First-principles data

[r2SCAN+U+rVV10] RbNaFe2Cl8 [C2/m]: mean Bader basin volume V_Bader of Rb = 29.3 Å³, mean Bader basin volume V_Bader of Na = 9.1 Å³, mean Bader basin volume V_Bader of Fe = 11.2 Å³, mean Bader basin volume V_Bader of Cl = 34.0 Å³
[DFT-r2SCAN] Mo3RuBe8 [P3m1]: mean Bader basin volume V_Bader of Mo = 17.3 Å³, mean Bader basin volume V_Bader of Ru = 21.1 Å³, mean Bader basin volume V_Bader of Be = 4.6 Å³
[DFT-r2SCAN] Ni2ZnGa [P4/mmm]: mean Bader basin volume V_Bader of Ni = 12.0 Å³, mean Bader basin volume V_Bader of Zn = 11.0 Å³, mean Bader basin volume V_Bader of Ga = 12.0 Å³
[DFT-r2SCAN] CaNbF6 [C2/m]: mean Bader basin volume V_Bader of Ca = 12.0 Å³, mean Bader basin volume V_Bader of Nb = 10.6 Å³, mean Bader basin volume V_Bader of F = 17.4 Å³
[r2SCAN+U] Tl3Mn2VF9 [P-3m1]: mean Bader basin volume V_Bader of Tl = 25.5 Å³, mean Bader basin volume V_Bader of Mn = 9.6 Å³, mean Bader basin volume V_Bader of V = 10.1 Å³, mean Bader basin volume V_Bader of F = 13.4 Å³
[r2SCAN+rVV10] C14H18CoN12O8 [P-1]: mean Bader basin volume V_Bader of Co = 9.0 Å³, mean Bader basin volume V_Bader of C = 8.1 Å³, mean Bader basin volume V_Bader of O = 17.4 Å³, mean Bader basin volume V_Bader of N = 13.2 Å³, mean Bader basin volume V_Bader of H = 4.0 Å³
[r2SCAN+U] Sr5Fe3F19 [Cc]: mean Bader basin volume V_Bader of Sr = 16.6 Å³, mean Bader basin volume V_Bader of Fe = 7.3 Å³, mean Bader basin volume V_Bader of F = 14.2 Å³
[r2SCAN+U+rVV10] RbCdFe2Cl8 [C2/m]: mean Bader basin volume V_Bader of Rb = 28.9 Å³, mean Bader basin volume V_Bader of Cd = 15.7 Å³, mean Bader basin volume V_Bader of Fe = 12.2 Å³, mean Bader basin volume V_Bader of Cl = 31.6 Å³
[DFT-r2SCAN] BaSn2Ge2 [I4/mmm]: mean Bader basin volume V_Bader of Ba = 29.7 Å³, mean Bader basin volume V_Bader of Sn = 29.7 Å³, mean Bader basin volume V_Bader of Ge = 27.0 Å³
[DFT-r2SCAN] Pd8Sn2Sb [Immm]: mean Bader basin volume V_Bader of Pd = 17.0 Å³, mean Bader basin volume V_Bader of Sn = 15.9 Å³, mean Bader basin volume V_Bader of Sb = 17.4 Å³
[DFT-r2SCAN] Pd4PtSn10 [R-3m]: mean Bader basin volume V_Bader of Pd = 21.0 Å³, mean Bader basin volume V_Bader of Pt = 24.8 Å³, mean Bader basin volume V_Bader of Sn = 23.1 Å³
[DFT-r2SCAN] Sc6IrIn5 [Immm]: mean Bader basin volume V_Bader of Sc = 12.6 Å³, mean Bader basin volume V_Bader of Ir = 32.3 Å³, mean Bader basin volume V_Bader of In = 29.4 Å³
[DFT-r2SCAN] ScZr2Mn [I4/mmm]: mean Bader basin volume V_Bader of Sc = 13.9 Å³, mean Bader basin volume V_Bader of Zr = 23.3 Å³, mean Bader basin volume V_Bader of Mn = 24.9 Å³
[r2SCAN+rVV10] Zr3TaS8 [R-3m]: mean Bader basin volume V_Bader of Zr = 12.3 Å³, mean Bader basin volume V_Bader of Ta = 12.2 Å³, mean Bader basin volume V_Bader of S = 27.2 Å³
[DFT-r2SCAN] MgGa2GeO6 [C2/c]: mean Bader basin volume V_Bader of Mg = 5.3 Å³, mean Bader basin volume V_Bader of Ga = 8.0 Å³, mean Bader basin volume V_Bader of Ge = 8.2 Å³, mean Bader basin volume V_Bader of O = 14.7 Å³
[DFT-r2SCAN] SrCoGa5 [P4/mmm]: mean Bader basin volume V_Bader of Sr = 16.5 Å³, mean Bader basin volume V_Bader of Co = 14.8 Å³, mean Bader basin volume V_Bader of Ga = 19.6 Å³
[r2SCAN+rVV10] Cs3BaCd2Cl9 [P-3m1]: mean Bader basin volume V_Bader of Cs = 40.4 Å³, mean Bader basin volume V_Bader of Ba = 25.8 Å³, mean Bader basin volume V_Bader of Cd = 15.4 Å³, mean Bader basin volume V_Bader of Cl = 33.6 Å³
[DFT-r2SCAN] PdTa3S6 [P63/mcm]: mean Bader basin volume V_Bader of Pd = 16.0 Å³, mean Bader basin volume V_Bader of Ta = 12.9 Å³, mean Bader basin volume V_Bader of S = 21.3 Å³
[r2SCAN+rVV10] C3H5N [Pnma]: mean Bader basin volume V_Bader of C = 9.5 Å³, mean Bader basin volume V_Bader of H = 6.4 Å³, mean Bader basin volume V_Bader of N = 21.8 Å³
[DFT-r2SCAN] NiRhB [Fdd2]: mean Bader basin volume V_Bader of Ni = 11.3 Å³, mean Bader basin volume V_Bader of Rh = 14.2 Å³, mean Bader basin volume V_Bader of B = 6.9 Å³
[DFT-r2SCAN] SrAu2Zn5 [Immm]: mean Bader basin volume V_Bader of Sr = 19.0 Å³, mean Bader basin volume V_Bader of Au = 25.9 Å³, mean Bader basin volume V_Bader of Zn = 16.3 Å³
[DFT-r2SCAN] MgZrAu4 [Cmmm]: mean Bader basin volume V_Bader of Mg = 5.6 Å³, mean Bader basin volume V_Bader of Zr = 12.9 Å³, mean Bader basin volume V_Bader of Au = 22.5 Å³
[DFT-r2SCAN] Sr2Pd5Cu2Sb [P4/mbm]: mean Bader basin volume V_Bader of Sr = 16.6 Å³, mean Bader basin volume V_Bader of Pd = 20.1 Å³, mean Bader basin volume V_Bader of Cu = 13.1 Å³, mean Bader basin volume V_Bader of Sb = 23.1 Å³
[r2SCAN+U] CsUBr5 [C2/c]: mean Bader basin volume V_Bader of Cs = 42.3 Å³, mean Bader basin volume V_Bader of U = 20.4 Å³, mean Bader basin volume V_Bader of Br = 42.8 Å³